DFT results

compound & symmetry & case & method & bulk modulus [GPa] & experimental value \\
\hline
SrV$_{2}$O$_{6}$ (strontium metavanadate) & C2/m & without spin polarization & r2SCAN & 35 & - \\
WCoB & Pnma & - & r2SCAN & 357 & - \\
CoNi$_{2}$KO$_{6}$ & Cm & - & r2SCAN+rVV10 & 79 & - \\
ReIrO$_{6}$ & R$\bar{3}$ & - & r2SCAN & 64 & - \\
Ni$_{2}$TiSc & Fm$\bar{3}$m & - & r2SCAN & 135 & - \\
NaPd2AlO6 & Cm & - & r2SCAN+rVV10 & 72 & - \\
ZrHoS$_{2}$ & R$\bar{3}$m & - & PBE & 115 & - \\
TiCrN$_{2}$ & R$\bar{3}$m & - & PBE & 269 & - \\
BiSr$_{3}$O$_{3}$Cl$_{3}$ & Pnma & - & r2SCAN+rVV10 & 39 & - \\
elpasolite (dipotassium sodium hexafluoroaluminate) & - & - & r2SCAN & 54 & - \\
monoclinic YLiO$_{2}$ & P2$_{1}$/c & - & r2SCAN & 112 & - \\
NiFeB$_{2}$ & Pmmn & - & r2SCAN & 258 & - \\
AgInS$_{2}$ (silver indium sulfide) & R$\bar{3}$m & - & r2SCAN+rVV10 & 81 & AgInS2 (chalcopyrite, I-42d): bulk modulus = 54.1 GPa \\
Al$_{3}$FeSc$_{3}$Si$_{2}$ & P$\bar{6}$2m & without spin polarization & r2SCAN & 113 & - \\
Be$_{11}$C$_{4}$N$_{2}$ & P3m1 & - & r2SCAN+rVV10 & 199 & - \\
MgIr2Pt2Zn3 & P4/mmm & - & r2SCAN & 192 & - \\
half-Heusler SnAuSc & F$\bar{4}$3m & - & r2SCAN & 101 & - \\
AlGaB$_{2}$O$_{6}$ & C2/c & - & r2SCAN & 255 & - \\
NaAuF$_{4}$ (sodium tetrafluoroaurate) & I4/mcm & - & r2SCAN & 39 & - \\
CrScC$_{2}$ & P6$_{3}$/mmc & - & PBE & 211 & - \\
BaLaF4 & P4/mmm & - & r2SCAN & 69 & - \\
K$_{2}$ReI$_{6}$ (potassium hexaiodorhenate) & P2$_{1}$/c & - & r2SCAN+rVV10 & 14 & - \\
AlAgLu & P$\bar{6}$2m & - & r2SCAN & 85 & - \\
Ca$_{2}$TlAsTe$_{4}$ & Cm & - & r2SCAN & 30 & - \\